Simulation summary

When an unsupported 8-cation-layer ZrO2 (110) slab cleaved from the monoclinic P21/c phase (NH3 uptake: 3 per 39 Å² per face) is calculated with one-shot HSE06 on r2SCAN+rVV10 orbitals and geometries (remark: not checked against measurements), the surface energy γ (mean of both faces, relative to the crystal and free NH3 at 0 K) is 0.34 J/m², the E_rel w.r.t. monoclinic P21/c bulk and NH3(g) at 0 K is 102.6 meV per cation and the binding energy per adsorbed NH3 relative to the pristine film (negative for favorable binding) is -0.827 eV. When an antipolar Pbca HfO2 (100) slab in vacuum (6 cation layers) (orientation given for a 10.0 × 5.2 × 5.0 Å bulk cell, each surface carrying 3 adsorbed H2O per 26 Å²) is calculated with LDA on r2SCAN+rVV10 geometries (remark: the same calculation in r2SCAN+rVV10 missed its lab check), the surface energy γ (mean of both faces, relative to the crystal and free H2O at 0 K) is -1.03 J/m² and the binding energy per adsorbed H2O relative to the pristine film (negative for favorable binding) is -1.749 eV. When a substrate-free alpha-Al2O3 film (R-3c corundum) with (0001) orientation and 8 layers of cations (orientation given for a 4.8 × 4.8 × 13.0 Å bulk cell, each surface carrying 1 adsorbed HCl per 20 Å²) is calculated with r2SCAN on r2SCAN+rVV10 geometries (remark: not checked against measurements), the surface energy γ (mean of both faces, relative to the crystal and free HCl at 0 K) is 0.33 J/m², the E − E(bulk R-3c corundum + free HCl) at 0 K is 49.8 meV per cation and the binding energy per adsorbed HCl relative to the pristine film (negative for favorable binding) is -1.941 eV. We ran r2SCAN+rVV10 on a free-standing (010) film of 8 cation layers cut from polar orthorhombic (Pca21) Hf0.5Zr0.5O2 (polar axis c, Hf and Zr in alternate planes, with 2 H2O taken up on each face per 27 Å² cell) (remark: this method missed its lab check) and found that its surface energy γ (mean of both faces, relative to the crystal and free H2O at 0 K) is -0.10 J/m² and its binding energy per adsorbed H2O relative to the pristine film (negative for favorable binding) is -1.905 eV. We ran rev-vdW-DF2 on the (113) surface of TiSi2 (Fddd) (outer planes as cut: Si/Si/Ti/Ti at depths of 0.0/0.6/0.8/1.4 Å, axes: 4.8 × 8.3 × 8.5 Å) (remark: not checked against measurements) and found that its surface energy γ is 2.25 J/m². When an unsupported w-ZnO(0001) film (P6_3mc, 4 cation layers) (2×2 cell, with 1 × (O²⁻ added on the positive face and O²⁻ taken off on the negative face) per 36 Å² cell) is calculated with r2SCAN on r2SCAN+rVV10 geometries (remark: not checked against measurements), the surface energy γ (mean of both faces) is 1.59 J/m², the total energy with respect to the bulk wurtzite structure (space group P63mc) is 447.6 meV per cation and the ΔE_vac (P+ surface minus P− surface) is -0.04 eV. We ran RPBE//rev-vdW-DF2 on the (101) surface of RhSi (Pnma) (outer planes as cut: Si/Si/Rh2/Rh2 at depths of 0.0/0.5/0.7/2.4 Å, axes: 5.6 × 3.1 × 6.4 Å) (remark: not checked against measurements) and found that its surface energy γ is 1.62 J/m². When the (5 -1 1) surface plane of cubic nickel monoaluminide (NiAl) (Pm-3m) (unreconstructed, vicinal to Al-ended (100), lowest-energy edge termination in PBEsol at midway chemical potentials, whose least coordinated atom is Al with 7 neighbours, with 1 fewer Al atom per period than the crystal and its terraces would have) is calculated with LDA on rescaled PBEsol geometries (remark: not checked against measurements), the surface energy γ (chemical potentials midway between the pure elements' limits) is 2.31 J/m². When a free-standing (010) film of 10 cation layers cut from β (C2/m) Ga2O3 (indexed on a 12.2 × 3.0 × 5.8 Å cell, with 7 H2O taken up on each face per 69 Å² cell) is calculated with LDA on r2SCAN+rVV10 geometries (remark: the same calculation in r2SCAN+rVV10 missed its lab check), the surface energy γ (mean of both faces, relative to the crystal and free H2O at 0 K) is -1.00 J/m² and the binding energy per adsorbed H2O relative to the pristine film (negative for favorable binding) is -1.614 eV. When a (001)-cut slab of alpha-PbO2-type GeO2 (Pbcn) with 3 cationic layers and vacuum on both sides (indexing cell: 4.3 × 5.3 × 4.8 Å, adsorbates: none) is calculated with HSE06 on r2SCAN+rVV10 geometries (remark: not checked against measurements; it may have no barrier to the lower form; only metastable), the surface energy γ (mean of both faces) is 1.38 J/m², the energy difference ΔE relative to the bulk tetragonal rutile (P42/mnm) phase is 773.8 meV per cation and the abs(E_vac(top face) − E_vac(bottom face)) is 0.00 eV. When the (10-15) face of hexagonal ruthenium metal (Ru) (P6_3/mmc) (outer planes as cut: Ru/Ru/Ru/Ru at depths of 0.0/0.1/0.8/0.9 Å) is calculated with optB88-vdW//rev-vdW-DF2 (remark: not checked against measurements), the surface energy γ is 3.15 J/m². When a free-standing (110) film of 8 cation layers cut from zinc blende (F-43m) AlN (indexed on a 4.4 × 4.4 × 4.4 Å cell, bare) is calculated with r2SCAN on r2SCAN+rVV10 geometries (remark: not checked against measurements), the surface energy γ (mean of both faces) is 2.55 J/m², the total energy with respect to the bulk wurtzite structure (space group P63mc) is 583.2 meV per cation, the energy of the crystal that it was cut from relative to the bulk wurtzite (P63mc) phase is 48.1 meV per cation and the abs(E_vac(top face) − E_vac(bottom face)) is 0.00 eV. We ran one-shot HSE06 on r2SCAN+rVV10 orbitals and geometries on an isolated MgO(110) slab of 12 cation planes built from the B1 (Fm-3m) phase (clean surface) (remark: not checked against measurements) and found that its surface energy γ (mean of both faces) is 2.41 J/m² and its energy relative to the bulk rock salt (Fm-3m) phase is 310.8 meV per cation. We ran r2SCAN+rVV10 on anatase TiO2 (112) (bulk I41/amd, free-standing slab, 6 cation layers) (HCl uptake: 1 per 29 Å² per face) (remark: not checked against measurements) and found that its surface energy γ (mean of both faces, relative to the crystal and free HCl at 0 K) is 0.45 J/m² and its binding energy per adsorbed HCl relative to the pristine film (negative for favorable binding) is -1.326 eV. When the (213) face of tetragonal titanium trialuminide (Al3Ti) (I4/mmm) (outer planes as cut: Al/Al/Ti/Al at depths of 0.0/0.4/0.7/1.1 Å, axes: 3.8 × 3.8 × 8.6 Å) is calculated with rev-vdW-DF2 (remark: not checked against measurements), the surface energy γ (at mid-range chemical potentials) is 1.74 J/m², the surface energy γ (Al-poor limit) is 1.76 J/m² and the surface energy γ (Al-rich limit) is 1.71 J/m². When a free-standing (11-20) film of 8 cation layers cut from hexagonal (P-3m1) La2O3 (indexing cell: 3.9 × 3.9 × 6.1 Å, adsorbates: none) is calculated with HSE06 on r2SCAN+rVV10 geometries (remark: not checked against measurements), the surface energy γ (mean of both faces) is 1.04 J/m², the energy relative to the bulk hexagonal (P-3m1) phase is 336.2 meV per cation and the abs(E_vac(top face) − E_vac(bottom face)) is 0.01 eV. We ran r2SCAN on r2SCAN+rVV10 geometries on a free-standing (100) film of 6 cation layers cut from cubic (fluorite, Fm-3m) CeO2 (with 1 H2O taken up on each face per 29 Å² cell) (remark: the same calculation in r2SCAN+rVV10 missed its lab check) and found that its surface energy γ (mean of both faces, relative to the crystal and free H2O at 0 K) is 0.78 J/m² and its binding energy per adsorbed H2O relative to the pristine film (negative for favorable binding) is -1.638 eV. When a (0001)-oriented hexagonal WAl5 surface (P6_322) (outer planes as cut: Al2W/Al3/Al2W/Al3 at depths of 0.0/2.2/4.4/6.6 Å) is calculated with rev-vdW-DF2 (remark: not checked against measurements), the surface energy γ (at mid-range chemical potentials) is 2.13 J/m², the surface energy γ (Al-poor limit) is 2.05 J/m² and the surface energy γ (Al-rich limit) is 2.20 J/m². When the (001) surface of HfSi (Pnma) (outer planes as cut: Si/Hf/Hf/Si at depths of 0.0/0.1/1.4/1.5 Å, axes: 6.9 × 3.8 × 5.2 Å) is calculated with optB88-vdW//rev-vdW-DF2 (remark: not checked against measurements), the surface energy γ is 2.42 J/m². When the (001) face of orthorhombic dinickel silicide (Ni2Si) (Pnma) (outer planes as cut: Ni/Ni/Si/Ni at depths of 0.0/0.9/1.2/1.9 Å, axes: 5.0 × 3.7 × 7.0 Å) is calculated with optB88-vdW//rev-vdW-DF2 (remark: not checked against measurements), the surface energy γ (at mid-range chemical potentials) is 2.53 J/m². When the (110) face of orthorhombic scandium monosilicide (ScSi) (Cmcm) (outer planes as cut: Sc/Si/Si/Sc at depths of 0.0/1.0/1.6/2.7 Å, axes: 4.0 × 9.9 × 3.7 Å) is calculated with rev-vdW-DF2 (remark: not checked against measurements), the surface energy γ is 2.01 J/m². When the (3 2 -1) surface plane of tungsten disilicide (WSi2) (C11b structure, unreconstructed, vicinal to (110), third lowest-energy edge termination in PBEsol at midway chemical potentials, whose least coordinated atom is W with 5 neighbours, with 1 fewer Si atom per period than the crystal and its terraces would have) is calculated with r2SCAN+rVV10 on rescaled PBEsol geometries (remark: not checked against measurements), the surface energy γ (chemical potentials midway between the pure elements' limits) is 3.31 J/m².